Simulation summary

tetragonal KAcPd₂O₄ in P4/mmm, #123 by r2SCAN meta-GGA -> E_form -1.7 eV atom⁻¹
LiFeS2 in Pna21 by r2SCAN meta-GGA -> E_form -0.9 eV atom⁻¹